Sn2GeSe3 in P3m1, neutral Ge vacancy, 24-atom cell, from the pure elements
functional: PET-OMat-S (machine-learned potential)
defect formation energy: 0.26 eV

InIrMgZr in No. 216, (110) face, slab thickness = 9.3 Å
functional: LDA
remark: doubtful: it includes the strain energy of another functional's geometry
E_surf: 1.90 J/m²

GaPtRh2Sc4 in No. 166, neutral vacant Ga site, supercell size: 32 atoms, reference: pure elements
functional: r²SCAN+SOC
defect formation energy: 1.30 eV

PbTe2 in No. 205
functional: HSE06
theoretical largest energy gap near the Fermi level: 0.754 eV
theoretical electronic gap between occupied and empty levels: 0.754 eV